* dissociation of adsorbed cyclo[CH(SiCl3)CHCHCHCH] into adsorbed Cp and adsorbed SiCl3 on Ru/Si-terminated CsCl-type RuSi(110): rev-vdW-DF2 (remark: not checked against measurements) reaction energy at infinite separation of the adsorbed species -0.78 eV
* the reaction CH2OH* → CH2* + OH* on Si-terminated C54-TiSi2(111): rev-vdW-DF2 (remark: not checked against measurements) reaction energy at infinite separation of the adsorbed species -1.12 eV
* reaction Al(hfac)(CH3)2* → Al(hfac)(CH3)* + CH3* on Ru(0001), hfac: hexafluoroacetylacetonate: r2SCAN+rVV10//rev-vdW-DF2 (remark: this method puts whole depositions too far uphill) reaction energy at infinite separation of the adsorbed species -0.84 eV
* bare W(110), reaction Si(OH)(OtBu)3 → C12H27O4Si* + H* (by C-H scission; Si(OH)(OtBu)3 = tris(tert-butoxy)(hydroxy)silane), 1.13 nm² cell: r2SCAN+rVV10 (remark: not checked against measurements) adsorbed-product state energy with respect to the isolated reactants -2.70 eV
* Ge(001) 2×1 surface without co-adsorbates, reaction BH2* → BH* + H* (decomposition of an adsorbed fragment; the group's H moves to a surface Ge atom that is three or more bonds from its site, and its B atom bonds to a surface Ge atom that is two bonds from its site) at the two atoms of one dimer (Ge-BH2 and Ge-H), surface cell area 2.56 nm²: HSE06-D3(BJ)//r2SCAN+rVV10 (remark: not checked against measurements; a state with two lone dangling bonds may have a lower, spin-polarized form; the surface rearranged as it relaxed) energy of reaction 0.67 eV
* SiH3Cl* → SiH3* + Cl* on the Si-terminated TaSi2(10-12) surface: r2SCAN+rVV10//rev-vdW-DF2 (remark: not checked against measurements) reaction energy at infinite separation of the adsorbed species -0.61 eV
* methyl-terminated OSG (SiCOH) with Me/Si ≈ 0.67 (Si27C18O45H54 cell), reaction Si-O + HF → Si-F + H-O of one molecule with one Si-O bond, minimum over the sampled bonds of this type: PBE0-D3(BJ) on r2SCAN+rVV10 geometries (remark: the same calculation in r2SCAN+rVV10 missed its lab check on reaction energies; the glass is a bond-switching model) ΔE_rxn (vs. free molecule + empty glass, negative = favourable) -0.68 eV
* the reaction MoO(NH2)* → MoO* + NH2* on Mo/N-terminated β-Mo2N(001): optB88-vdW//rev-vdW-DF2 (remark: this method puts whole depositions too far uphill) reaction energy at infinite separation of the adsorbed species 1.14 eV
* bare Ir(111), reaction InMe3 → InMe2* + Me* (dissociative adsorption), 1.02 nm² cell: r2SCAN+rVV10 (remark: not checked against measurements) reaction energy from separated reactants to product -2.81 eV
* Si0.5Ge0.5(100)-(2×1) slab with every dimer atom bonded to a single Cl, etch step (*Ge)(*GeCl)(*Si)SiCl + H(g) → (*Ge)(*Si)SiHCl + *GeCl• (H• breaking the Si-Ge dimer bond, from the Si side), surface unit cell of 1.22 nm²: rev-vdW-DF2//r2SCAN+rVV10 (remark: not checked against measurements; one random arrangement of the alloy) reaction energy relative to the separated reactants -1.47 eV, lowest reaction energy found among the sites, separated reactants to product -1.63 eV
* clean, unfunctionalized surface of amorphous Al2O3, reaction Hf(MeCp)2Me(OMe) → Hf(MeCp)2(OMe)* + Me* (Hf(MeCp)2Me(OMe) = methoxo(methyl)bis(methylcyclopentadienyl)hafnium), 1.11 nm² surface unit cell: r2SCAN+rVV10 (remark: not checked against measurements; one patch of a glass that a learned potential made) adsorbed-product state energy with respect to the isolated reactants -2.90 eV
* clean β-Si3N4(0001), reaction Hf(NMe2)4 → Hf(NMe2)3* + NMe2* (dissociative adsorption), surface cell area 1.50 nm²: RPBE//r2SCAN+rVV10 (remark: not checked against measurements; other bonds change too) reaction energy from separated reactants to product -2.14 eV
* amorphous MgSiO3, reaction Si-O + H2O → Si-OH + H-O of one molecule with one Si-O bond, at one 1.61 Å bond picked as typical, with the attacked Si bonded to 4 O, and the leaving O to 1 Si and 3 Mg at angles of 82°, 99° and 113° to the bond: rev-vdW-DF2 on r2SCAN+rVV10 geometries (remark: the same calculation in r2SCAN+rVV10 missed its lab check on reaction energies; a learned potential made the glass; other bonds change too; the search is unsure in glasses with a metal; the attacked bond doesn't fully break) ΔE_rxn (vs. free molecule + empty glass, negative = favourable) 1.05 eV
* SiH2Cl* → SiH2* + Cl* on the Mo/Si-terminated (110) surface of tetragonal MoSi2: RPBE//rev-vdW-DF2 (remark: not checked against measurements) reaction energy at infinite separation of the adsorbed species -0.38 eV
* CH2CN* + O* → CHCN* + OH* on Ni(111): optB88-vdW//rev-vdW-DF2 (remark: not checked against measurements) reaction energy at infinite separation of the adsorbed species 0.36 eV
* bare Mo(110), reaction [C5H7O2]* + Mo(C6H6)2 → [C5H7O2]Mo(C6H6)* + C6H6 at a full inhibitor layer of acetylacetone (enol) (bound by Hacac → C5H7O2* + ½ H2; 3.3 per nm²), 1.54 nm² cell: r2SCAN+rVV10 (remark: not checked against measurements; a structure isn't fully relaxed; the separated products may be too high) overall reaction energy, separated reactants to separated products 1.91 eV
* Si(100)-(2×1), with one H on each dimer atom, reaction Hf(MeCp)2Me(OMe) → Hf(MeCp)2(OMe)* + Me* (opening one of the surface's Si-Si bonds; Hf(MeCp)2Me(OMe) = methoxo(methyl)bis(methylcyclopentadienyl)hafnium), 1.18 nm² cell: optB88-vdW//r2SCAN+rVV10 (remark: not checked against measurements) adsorbed-product state energy with respect to the isolated reactants -0.88 eV
* elementary step cyclo[C(CH2CH3)(SiH3)CHCHCHCH]* ⟶ cyclo[C(CH2CH3)(SiH2)CHCHCHCH]* + H* on the Ni-terminated (100) facet of δ-Ni2Si in the cell setting b < a < c: optB88-vdW//rev-vdW-DF2 (remark: not checked against measurements) reaction energy at infinite separation of the adsorbed species -0.03 eV
* bond scission in adsorbed C2H6 to give 2 CH3* on the Co/Si-terminated surface of CoSi2(110): optB88-vdW//rev-vdW-DF2 (remark: not checked against measurements) reaction energy at infinite separation of the adsorbed species -0.13 eV
* Al(CH3)3F* → Al(CH3)3* + F* on the Al-terminated Al3Ta(110) surface: r2SCAN+rVV10//rev-vdW-DF2 (remark: this method puts whole depositions too far uphill) reaction energy at infinite separation of the adsorbed species -0.17 eV
* the reaction cyclo[C(CCH2)CCCHCH]* → CH2CC(C)CHCHC* on Ni/Si-terminated NiSi(111): optB88-vdW//rev-vdW-DF2 (remark: not checked against measurements) reaction energy at infinite separation of the adsorbed species 1.12 eV
* amorphous HfO2 with 6.7 OH per 100 Å² of surface, reaction Si(nPr)(OMe)3 → Si(nPr)(OMe)2* + OMe* (with further changes of bonds; Si(nPr)(OMe)3 = trimethoxy(propyl)silane), 1.19 nm² surface unit cell: HSE06-D3(BJ)//r2SCAN+rVV10 (remark: not checked against measurements; one patch of a glass that a learned potential made; other bonds change too) adsorbed-product state energy with respect to the isolated reactants -1.99 eV
* CH2NH2* dissociation to CH2NH* + H* at the (0001) surface of cobalt: rev-vdW-DF2 (remark: not checked against measurements) reaction energy at infinite separation of the adsorbed species -0.25 eV
* clean SrO-terminated (001) surface of tetragonal SrTiO3, etch step Cl2(g) → Cl (on 1 O and 2 Sr) + Cl (on 2 Sr) (Cl2 breaking its Cl-Cl bond), surface unit cell of 1.21 nm²: r2SCAN+rVV10 (remark: not checked against measurements) reaction energy relative to the separated reactants -2.20 eV